DFT results

r2SCAN+rVV10 shifted to the HSE06 gap predicts that RbCeCdS3 in Cmcm has a long-wavelength refractive index of 2.01, a high-frequency dielectric constant of 4.04, a 589 nm refractive index of 2.06, a long-wavelength refractive-index anisotropy of 0.096, a birefringence at a wavelength of 589 nm of 0.107 and an Abbe's number of 29.
r2SCAN shifted to the HSE06 gap gives Li₂Ca₂P₆O₁₈·8H₂O in No. 2 a long-wavelength refractive index of 1.53, a high-frequency dielectric constant of 2.33, a 589 nm refractive index of 1.54, a long-wavelength refractive-index anisotropy of 0.015, a birefringence at a wavelength of 589 nm of 0.015 and an Abbe's number of 84.
r2SCAN+rVV10 shifted to the HSE06 gap predicts that C₁₁H₁₁ClO₃ in No. 4 has a long-wavelength refractive index of 1.86, a high-frequency dielectric constant of 3.47, a 589 nm refractive index of 2.03, a long-wavelength refractive-index anisotropy of 0.653, a birefringence at a wavelength of 589 nm of 0.995 and a direct absorption edge (α = 1 μm⁻¹) of 3.15 eV.
r2SCAN shifted to the HSE06 gap predicts that CuCdGaS3 in Cm has a long-wavelength refractive index of 2.52, a high-frequency dielectric constant of 6.35, a 589 nm refractive index of 2.72, a long-wavelength refractive-index anisotropy of 0.068, a birefringence at a wavelength of 589 nm of 0.252 and a direct absorption edge (α = 1 μm⁻¹) of 1.53 eV.
r2SCAN+rVV10 shifted to the HSE06 gap predicts that Ba₂MgAl₂Sb₄ in No. 12 has a long-wavelength refractive index of 3.53, a high-frequency dielectric constant of 12.5, a 589 nm refractive index of 3.97, a long-wavelength refractive-index anisotropy of 0.144, a birefringence at a wavelength of 589 nm of 0.340 and a direct absorption edge (α = 1 μm⁻¹) of 0.97 eV.
r2SCAN shifted to the HSE06 gap predicts that Cs₂Li₂SiO₄ in No. 2 has a long-wavelength refractive index of 1.69, a high-frequency dielectric constant of 2.85, a 589 nm refractive index of 1.71, a long-wavelength refractive-index anisotropy of 0.022, a birefringence at a wavelength of 589 nm of 0.024 and an Abbe's number of 53.
r2SCAN+rVV10 shifted to the HSE06 gap predicts that Rb3PuBr7 in Cm has a long-wavelength refractive index of 1.82, a high-frequency dielectric constant of 3.30, a 589 nm refractive index of 1.96, a long-wavelength refractive-index anisotropy of 0.055, a birefringence at a wavelength of 589 nm of 0.208 and a direct absorption edge (α = 1 μm⁻¹) of 1.78 eV.
r2SCAN shifted to the HSE06 gap gives zinc tellurite in No. 14 a long-wavelength refractive index of 2.02, a high-frequency dielectric constant of 4.06, a 589 nm refractive index of 2.07, a long-wavelength refractive-index anisotropy of 0.118, a birefringence at a wavelength of 589 nm of 0.128 and an Abbe's number of 24.